Calculated properties

[r2SCAN meta-GGA] ScZrPd4Ga2 (P-6m2): σ_abs/V for a small spherical nanoparticle in water at λ = 400–700 nm = 15 μm²/μm³, σ_abs/V for a small spherical nanoparticle in water at λ = 700–1350 nm = 7.8 μm²/μm³
[r2SCAN meta-GGA] Y3Mg3Pd2Ag (P-62m): σ_abs/V for a small spherical nanoparticle in water at λ = 400–700 nm = 24 μm²/μm³, σ_abs/V for a small spherical nanoparticle in water at λ = 700–1350 nm = 5.7 μm²/μm³
[r2SCAN meta-GGA] Ba6Sr2RhPt (Fm-3m): σ_abs/V for a small spherical nanoparticle in water at λ = 400–700 nm = 33 μm²/μm³, σ_abs/V for a small spherical nanoparticle in water at λ = 700–1350 nm = 9.3 μm²/μm³
[r2SCAN meta-GGA] CoZnGe (P4_2/mmc): σ_abs/V for a small spherical nanoparticle in water at λ = 400–700 nm = 15 μm²/μm³, σ_abs/V for a small spherical nanoparticle in water at λ = 700–1350 nm = 11 μm²/μm³
[r2SCAN meta-GGA] Ca4MgAg3 (P4/mmm): σ_abs/V for a small spherical nanoparticle in water at λ = 400–700 nm = 45 μm²/μm³, σ_abs/V for a small spherical nanoparticle in water at λ = 700–1350 nm = 7.0 μm²/μm³
[r2SCAN meta-GGA] Cs2AgPbF6 (Fm-3m): σ_abs/V for a small spherical nanoparticle in water at λ = 400–700 nm = 0.85 μm²/μm³, σ_abs/V for a small spherical nanoparticle in water at λ = 700–1350 nm = 31 μm²/μm³
[r2SCAN meta-GGA] Zr2IrPt (Pmc2_1): σ_abs/V for a small spherical nanoparticle in water at λ = 400–700 nm = 11 μm²/μm³, σ_abs/V for a small spherical nanoparticle in water at λ = 700–1350 nm = 5.8 μm²/μm³
[r2SCAN meta-GGA] Ca2Au3In4Ge2 (Cmmm): σ_abs/V for a small spherical nanoparticle in water at λ = 400–700 nm = 16 μm²/μm³, σ_abs/V for a small spherical nanoparticle in water at λ = 700–1350 nm = 5.9 μm²/μm³
[r2SCAN meta-GGA] La2Pd3CuSn4 (P-4m2): σ_abs/V for a small spherical nanoparticle in water at λ = 400–700 nm = 22 μm²/μm³, σ_abs/V for a small spherical nanoparticle in water at λ = 700–1350 nm = 7.8 μm²/μm³
[r2SCAN meta-GGA] La2Pt4Ga5 (Fmmm): σ_abs/V for a small spherical nanoparticle in water at λ = 400–700 nm = 17 μm²/μm³, σ_abs/V for a small spherical nanoparticle in water at λ = 700–1350 nm = 6.9 μm²/μm³
[r2SCAN meta-GGA] MgPt7Sb2P2 (I4/mmm): σ_abs/V for a small spherical nanoparticle in water at λ = 400–700 nm = 12 μm²/μm³, σ_abs/V for a small spherical nanoparticle in water at λ = 700–1350 nm = 4.9 μm²/μm³
[r2SCAN meta-GGA] Rh3PtZn4 (R-3m): σ_abs/V for a small spherical nanoparticle in water at λ = 400–700 nm = 19 μm²/μm³, σ_abs/V for a small spherical nanoparticle in water at λ = 700–1350 nm = 7.3 μm²/μm³
[r²SCAN+rVV10] BiSb2 (Cm): σ_abs/V for a small spherical nanoparticle in water at λ = 400–700 nm = 6.8 μm²/μm³, σ_abs/V for a small spherical nanoparticle in water at λ = 700–1350 nm = 2.1 μm²/μm³
[r2SCAN meta-GGA] Pd6Pt5Sn (Cmmm): σ_abs/V for a small spherical nanoparticle in water at λ = 400–700 nm = 15 μm²/μm³, σ_abs/V for a small spherical nanoparticle in water at λ = 700–1350 nm = 2.9 μm²/μm³
[r2SCAN meta-GGA] La2Cu3Zn6 (P-62m): σ_abs/V for a small spherical nanoparticle in water at λ = 400–700 nm = 18 μm²/μm³, σ_abs/V for a small spherical nanoparticle in water at λ = 700–1350 nm = 3.3 μm²/μm³
[r2SCAN meta-GGA] Ti4SnP2S (P-6m2): σ_abs/V for a small spherical nanoparticle in water at λ = 400–700 nm = 18 μm²/μm³, σ_abs/V for a small spherical nanoparticle in water at λ = 700–1350 nm = 5.1 μm²/μm³